First-principles data

* LaY$_6$Sc intermetallic [P4/mmm]: r2SCAN meta-GGA (remark: metallic, and in good metals electrons carry most of the heat) bulk over shear modulus 1.62, longitudinal sound speed 3.87 km/s, transverse sound speed 2.25 km/s, mean sound speed 2.50 km/s, Debye temperature 232 K, minimum lattice thermal conductivity 0.45 W/(m K)